DFT results

At the SevenNet-l3i5 (machine-learned potential) level, the (010) surface of rhombohedral PtZnGa<sub>2</sub>Al<sub>2</sub> (R3m, No. 160) (8.4 Å film) shows a surface energy of 0.9 J/m^2. At the PBE level, the Pb<sub>In</sub> defect in tetragonal InBN<sub>2</sub> (P-4m2, No. 115) (1 in 8) shows a highest spin moment of any atom of 0.129 μB. According to r²SCAN, a free-standing 2D crystal of trigonal MoSeTe (P-3m1, No. 164) (2 layers) has a conduction band minimum below the vacuum level of 4.5 eV. According to PBEsol, a (110) film of MoNi (about 11 Å thick ({100} on the underlying cubic axes), with Co for the outermost Ni) has an electronic density of states near the Fermi level (within about 0.2 eV) of 0.907 states/eV per atom. According to LDA, the (110) surface of tetragonal CsTlClI (P4mm, No. 99) (14.1 Å film) has an ionization energy of 5.2 eV. At the r²SCAN level, the (001) surface of perovskite MgGeO<sub>3</sub> (Pnma, No. 62) (5.0 Å film) shows an ionization energy of 6.5 eV. According to PBEsol, orthorhombic Cd<sub>2</sub>HgZnS<sub>4</sub> (Amm2, No. 38) has a formation energy of -0.5 eV/atom. According to MACE-MPA-0 (machine-learned potential), the (110) surface of tetragonal WMoN (I4<sub>1</sub>md, No. 109) (6.0 Å film) has a surface energy of 2.3 J/m^2.